Calculated properties

crystal, symmetry, theory, result
Mn(NH2)2F2, C2/m, r2SCAN+rVV10 shifted to the HSE06 gap, refractive index at 589 nm (at 32° from c) 1.86; refractive index at 589 nm (at 48° from a) 1.96; refractive index at 589 nm (along b) 2.37
NaLaEuH6, P3, r2SCAN shifted to the HSE06 gap, refractive index at 589 nm (across c) 2.55; refractive index at 589 nm (along c) 2.28